First-principles data

compound & space group & theory & remark & result \\
\hline
LiMnGe2O6 & C2/c & r2SCAN & the magnetic order is undecided & largest atomic moment 3.26 μB; magnetisation 0.44 T; lead of parallel spins over the best other order 0.0 meV per magnetic atom \\
actinium cobalt chromium oxide (Ac2CoCrO6) & R-3 & r2SCAN+U & - & largest atomic moment 2.40 μB; magnetisation 0.29 T; lead of parallel spins over the best other order 32 meV per magnetic atom \\
BaAgPb & P63/mmc & r2SCAN & - & largest atomic moment 0.14 μB; magnetisation 0.07 T; size of the spin polarisation at Fermi level 38 %; lead of parallel spins over the best other order 38 meV per magnetic atom \\
zirconium vanadium fluoride (ZrVF6) & Fm-3m & PBEsol & - & largest atomic moment 2.08 μB; magnetisation 0.00 T; lead of parallel spins over the best other order -18 meV per magnetic atom \\
manganese platinum copper antimonide (Mn4Pt3CuSb4) & P-43m & r2SCAN & - & largest atomic moment 4.15 μB; magnetisation 0.85 T; size of the spin polarisation at Fermi level 51 %; lead of parallel spins over the best other order 108 meV per magnetic atom \\
barium molybdenum oxide (BaMo2O4) & Cmcm & r2SCAN+U & - & largest atomic moment 1.66 μB; magnetisation 0.00 T; lead of parallel spins over the best other order -122 meV per magnetic atom \\
sodium europium gallium fluoride (NaEuGaF6) & P3 & r2SCAN+rVV10 & the magnetic order is undecided & largest atomic moment 6.77 μB; magnetisation 0.75 T; lead of parallel spins over the best other order 1 meV per magnetic atom \\
magnesium nickel oxide (Mg3NiO4) & Pm-3m & r2SCAN+U+rVV10 & - & largest atomic moment 1.64 μB; magnetisation 0.00 T; lead of parallel spins over the best other order -141 meV per magnetic atom \\